Computed values

tetragonal Cu2CrS4 [I-42m, No. 121]; DFT-HSE06 (remark: doubtful: it includes the strain energy of another functional's geometry); formation enthalpy -0.3 eV atom⁻¹
rhombohedral Zr2Hf3Ir [R-3m, No. 166]; r2SCAN+rVV10; volume 21 Å^3/atom
tetragonal Ta5Pd2 [I4/mmm, No. 139], +0.8% biaxial strain in the (001) plane; OFR2; theoretical bandgap 0.0 eV
cubic Ag3SO4F [P-43m, No. 215], -3% uniaxial strain along [110]; DFT-HSE06; theoretical bandgap 2.6 eV